First-principles data

- KAg2TlSe2 (P-3m1, no. 164): GGA-PBEsol K0 36 GPa
- Ta2FeCo2 (Immm, no. 71): SevenNet-l3i5 (machine-learned potential) K0 203 GPa